Simulation summary

CdPd$_{3}$Fe (Cmmm, #65) | DFT (r2SCAN) | volume 15 Å³/atom
Ga$_{2}$Tl$_{2}$Ti$_{7}$B$_{8}$ (Pmn2$_{1}$, #31) | DFT (r2SCAN) | volume 12 Å³/atom